{"compound": "tetragonal In2PtAg", "space_group": "P4/mmm", "method": "optB88-vdW", "density of states within about 0.2 eV of the Fermi energy [states/eV per atom]": 0.321}
{"compound": "tetragonal Pd5SbGe", "space_group": "P4/mmm", "method": "PBEsol", "density of states within about 0.2 eV of the Fermi energy [states/eV per atom]": 0.369, "shear modulus (VRH average) [GPa]": 51.03, "Young's modulus (Voigt–Reuss–Hill average) [GPa]": 139.4, "elastic modulus C11 [GPa]": 225.9, "elastic modulus C12 [GPa]": 157.5, "elastic modulus C13 [GPa]": 139.4}